Calculations on the band of the C-C stretch of CH bonded to two C and Pt (the 2nd highest in wavenumber of 3 such; one mode per cell) at the reacting site after the step Pt(MeCp)Me3 → C9H15Pt* + H* (Pt(MeCp)Me3 dissociates at a C-H bond of the ring's methyl) on bare (111)-oriented Ir (1.0 nm² cell) with rev-vdW-DF2 (remark: such values missed their lab check in r2SCAN+rVV10; the product may have lower forms) yield a harmonic wavenumber of 1358 cm-1.
Calculations on the aqueous cleavage of the Si-C bond of Si(OH)2-CH2 in the ring Si(OH)2CH2(SiH2CH2) (a cluster model of SiC or SiCO) by F⁻ (3 further explicit waters, etchant at 1 mol/L, associative path) with DLPNO-CCSD(T)/CBS//B3LYP-D4 plus ωB97M-V/SMD solvation (remark: this method missed its lab check; the change with temperature is unreliable) yield a log10 of the Eyring rate per bond in s⁻¹ (80 °C, 1 mol/L of etchant) of 0.9.
Calculations on an Al self-interstitial (Al(i)) in alpha-Al2O3 (space group No. 167) (net spin 1 μB at charge +2 and 0 μB at charge +1) with DD-r2SCAN + one-dimensional multiphonon theory with HSE06 coupling (remark: one charge is never the lowest (negative U); from an extrapolated curve; near or past the s-wave limit, so it only shows fast capture; such values missed their lab check badly, and real capture can be far faster) yield a direct multiphonon capture cross-section at 300 K (electron capture at charge +2) of 6.3e-13 cm².
With HSE06-D3(BJ)//r2SCAN+rVV10, we obtain for the etch step (*Ge)Ge(OH)3 + H2O(g) → *GeH + Ge(OH)4(g) (H2O breaking the last Ge-Ge back bond; once the site has reacted with 2 H2O) on H-terminated Ge(100)-(2×1) (one H per dimer atom) (1.28 nm² cell) (remark: r2SCAN+rVV10 missed its lab check on barriers) an activation barrier (from the adsorbed state) of 1.65 eV and a transition-state energy (relative to the separated reactants) of 1.21 eV.
Calculations on the aqueous cleavage of the Si-H bond of SiH2(NH2)-H (a cluster model of hydrogen-rich nitride or polysilazane) by water (3 further explicit waters, in pure water, associative path) with DLPNO-CCSD(T)/CBS//B3LYP-D4 plus ωB97M-V/SMD solvation (remark: this method missed its lab check; the change with temperature is unreliable; probably overstates the barrier, as another protonated group would leave first) yield a log10 of the Eyring rate per bond in s⁻¹ (80 °C, in pure water) of -3.6 and a log10 of the Eyring rate per bond in s⁻¹ (160 °C, in pure water) of -1.4.
Calculations on the 8-formula-unit SrTiO3 perovskite supercell with 4 Ca substituted for Sr (one quasi-random cell, (111) film at -2% biaxial strain, space group P1) with LDA (remark: not checked against measurements; the perovskite cell's tilts and polarity may come from its cation order) yield a strain energy relative to the stress-free cell of 48.4 meV per formula unit.
Calculations on SiHI2 adsorbed on Si-terminated TaSi2(10-12) precovered with 7.9 Br per nm² (1.53 nm² cell) with optB88-vdW//rev-vdW-DF2 (remark: the same calculation in rev-vdW-DF2 missed its lab check on clean surfaces; the surface itself rearranges; an adsorbed state may be short-lived; the layer has a lower arrangement that the search missed; may include a further rebuilding of the surface) yield a change in adsorption energy from the clean surface (positive if weaker) of 1.48 eV.
Calculations on Co(CO)4 adsorbed on Si-terminated CoSi2(111) precovered with 5.4 I per nm² (1.12 nm² cell) with rev-vdW-DF2 yield a longest C-O bond length within the adsorbate of 1.28 Å.
Calculations on an O atom (of a hydroxyl; neighbours Ga at 1.88 Å (which has 5 O), Zn at 1.96 Å (4 O); H at 1.002 Å; 1.0 Å from the defect) at interstitial H (charge +1; as a hydroxyl; nearest metals Zn at 2.3 Å, Ga at 2.3 Å, Zn at 2.8 Å, Ga at 2.9 Å and Ga at 3.0 Å) in a-InGaZnO (In:Ga:Zn = 1:3:2) with LAK with a full core hole on r2SCAN geometries (remark: such values missed their lab check; a learned potential made the glass; includes a lasting rearrangement of the glass) yield a shift of the onset of the O K-edge absorption (relative to the same atom without the defect) of 1.23 eV and a shift of the centroid of the O K-edge absorption (relative to the same atom without the defect) of 0.79 eV.
Calculations on an O atom (bonded to 3 Zn; to 1 Ga and 3 Zn without the defect; 3.71 Å from the defect) at interstitial H (charge +1; as a hydroxyl; nearest metals Zn at 2.6 Å, Zn at 2.6 Å, Zn at 2.7 Å, Zn at 3.1 Å and Ga at 3.4 Å) in amorphous Ga-Zn oxide (Ga:Zn = 1:5) with HSE06 on r2SCAN geometries (remark: such values missed their lab check; a learned potential made the glass; includes a lasting rearrangement of the glass) yield a quadrupole coupling C_Q of ¹⁷O of 5.13 MHz.
Calculations on Se_N-doped cubic BN (F-43m) at 1.56% N-site occupancy (1.3×10^21 cm^-3) (periodic array of neutral dopants, at the undoped r2SCAN lattice, no spin-orbit coupling) with LAK on r2SCAN geometries (remark: the same calculation in HSE06 missed its lab check) yield a Fermi level above the valence band edge of 5.716 eV, an optical effective mass of the electrons of 0.433 m_e and a unscreened plasma energy of 2.06 eV.
With r2SCAN+rVV10 on r2SCAN geometries, we obtain for an interstitial Ir in PSG, P/Si = 0.125 (charge 0, mean over cells) (remark: not checked against measurements; the glass is a bond-switching model; a lower path may be missing) a barrier to migrate 10 Å from its lowest site of 2.66 eV.
Calculations on the Si interstitial (Si(i)) in zinc-blende BP (space group No. 216) (neutral) with HSE06 (partly with r2SCAN force constants) + T-matrix (remark: not checked against measurements; from a small supercell, whose images affect the defect strongly) yield a lowest resonant phonon-scattering frequency (sharp or broad, from the scattering phase shifts) of 4.9 THz.
With RPBE on r2SCAN geometries, we obtain for Be migration by the vacancy mechanism in ScAl (space group Pm-3m) (on Sc's site, paired with a vacancy of Sc) (remark: not checked against measurements; the whole cell distorts, so it may depend on the cell's size; an upper bound; activation energies built on it missed their lab check) a migration barrier (in all three dimensions) of 1.44 eV and a top of the highest hop in which the guest moves (above the lowest guest-vacancy pair) of 1.11 eV.
With collision theory for hard spheres 5 Å across, we obtain for the gas-phase abstraction Pt(CH3)3Cp + F → Pt(CH2)(CH3)2Cp + HF (remark: not checked against measurements; no saddle was found, and the real rate may be far lower) a log10 of an upper bound on the rate constant in cm³ molecule⁻¹ s⁻¹ (100 °C, high-pressure limit) of -9.3, a log10 of an upper bound on the rate constant in cm³ molecule⁻¹ s⁻¹ (200 °C, high-pressure limit) of -9.2, a log10 of an upper bound on the rate constant in cm³ molecule⁻¹ s⁻¹ (300 °C, high-pressure limit) of -9.2 and a log10 of an upper bound on the rate constant in cm³ molecule⁻¹ s⁻¹ (400 °C, high-pressure limit) of -9.2.
Calculations on the reaction Ti(N(CH3)2)Cp(NH)* + H* → TiCp(NH)* + HN(CH3)2* on N/Ti-terminated TiN(100) with harmonic transition-state theory on optB88-vdW//rev-vdW-DF2 (remark: the same calculation in rev-vdW-DF2 missed its lab check on barriers; the saddle is only one stage's, and another may be higher; DFT didn't follow the whole path) yield a log10 of the forward rate constant in s⁻¹ (200 °C, per site at unit coverages) of -4.3, a log10 of the forward rate constant in s⁻¹ (300 °C, per site at unit coverages) of -1.3, a log10 of the forward rate constant in s⁻¹ (400 °C, per site at unit coverages) of 0.9 and a log10 of the backward rate constant in s⁻¹ (300 °C, per site at unit coverages) of 5.2.